Co2FeMn (Fm-3m) / r2SCAN meta-GGA / maximum local moment m_max: 3.14 μB / saturation magnetization: 2.31 T / absolute spin polarisation at the Fermi level: 29 % / E(lowest non-FM order) − E(FM): 243 meV per magnetic atom